DFT results

1. orthorhombic BN (Fmm2, #42), uniaxial strain ∥ [010]: -3%: GFN1-xTB (tight binding) lowest ω$_{opt}$(Γ) (< 0 if imaginary) 633.3 1/cm
2. trigonal Ce$_{2}$NAs (P3m1, #156): PET-OMat-S (machine-learned potential) lowest ω$_{opt}$(Γ) (< 0 if imaginary) 32.47 1/cm
3. hexagonal ordered W$_{0.5}$Mo$_{0.5}$Te$_{2}$ (P-6m2, #187), 3 GPa: r2SCAN+rVV10 lowest ω$_{opt}$(Γ) (< 0 if imaginary) 31.38 1/cm
4. tetragonal ordered CoGa$_{0.5}$Al$_{0.5}$ (P4/mmm, #123): AM05 lowest ω$_{opt}$(Γ) (< 0 if imaginary) 195.5 1/cm
5. half-Heusler YPtBi, uniaxial strain ∥ [001]: +1.6%: PW91 lowest ω$_{opt}$(Γ) (< 0 if imaginary) 104.8 1/cm
6. CeRu₄P₁₂ (Im3̄): r²SCAN lowest ω$_{opt}$(Γ) (< 0 if imaginary) 83.85 1/cm
7. rhombohedral ordered GaTe$_{0.5}$Se$_{0.5}$ (R3m, #160), under biaxial strain of -1% in the (0001) plane: LDA lowest ω$_{opt}$(Γ) (< 0 if imaginary) 50.49 1/cm
8. MgHg2SeTe2 (P3m1): GGA-PBE lowest ω$_{opt}$(Γ) (< 0 if imaginary) 18.04 1/cm